At the r²SCAN level, an O atom (neighbours Ga at 1.81 Å (which has 4 O), Zn at 1.95 Å (4 O), In at 2.12 Å (4 O); 4.93 Å from the defect) at an O vacancy holding one H (charge 0; as H on metal; the missing O was bonded to 1 In, 1 Ga and 1 Zn; nearest metals Zn at 1.8 Å, In at 2.4 Å, Ga at 2.8 Å, In at 3.2 Å and Zn at 3.4 Å) in low-density amorphous InGaZnO4 (5.53 g/cm³) (remark: a learned potential made the glass; it may ionize in a larger cell; this form is never the stable one in HSE06) shows a l = 0 component of the spin population in the atom's PAW augmentation sphere of 0.010 electrons and a p component of the local spin magnetization in the PAW sphere of 0.071 electrons.